Simulation summary

formula; symmetry; method; result
Ir5TiSc2B2; P4/mbm; r²SCAN; formation energy -1.0 eV/atom
TlNa7Se2; I4/mmm; r2SCAN+rVV10; theoretical band gap 0.0 eV
Cs2NaIrF6; Fm-3m; r2SCAN+rVV10; magnetic moment 0.0 μB/atom
FePS; P21/c; r²SCAN; volume 13 Å³/atom